PdAuAg (I4mm) | optB88-vdW | cell volume per atom: 17 A^3/atom
NbMn4Al (F-43m) | MACE-MPA-0 (machine-learned potential) | cell volume per atom: 13 A^3/atom
MoSiGe (P3212), +0.75% biaxial strain in the (0001) plane | DFT (PBEsol) | cell volume per atom: 14 A^3/atom
AgAl5 (P1) | MS-B86bl | cell volume per atom: 17 A^3/atom
LiTiNO (P-6m2) | DFT-LDA | cell volume per atom: 10 A^3/atom
MgPt2In (P4/mmm) | OFR2 | cell volume per atom: 16 A^3/atom
GaAlBAs3 (P3m1), 10 GPa | DFT (PBEsol) | cell volume per atom: 18 A^3/atom
SrRuIrSe6 (P312) | optB88-vdW | cell volume per atom: 25 A^3/atom
Ga2AlB2As5 (Cm) | DFT (PBEsol) | cell volume per atom: 19 A^3/atom
AlInS2 (R-3m) | HSE06 hybrid DFT | cell volume per atom: 20 A^3/atom
K2Ca2BiAs (P4mm) | MACE-MPA-0 (machine-learned potential) | cell volume per atom: 36 A^3/atom
Nb6MoW5 (Imm2) | r2SCAN meta-GGA | cell volume per atom: 17 A^3/atom